Compound & Theory & Interface energy [J/m²] \\
\hline
film of CuAl on O-terminated diamond(110) & DFT-r2SCAN & -4.25 \\
film of ScCu on InGaAs$_{2}$(110) & DFT-r2SCAN & -1.13 \\
Hf2Si on AlAs(001) & DFT-r2SCAN & 0.53 \\
film of VNi$_{3}$ on germanium(001) & DFT-r2SCAN & 0.57 \\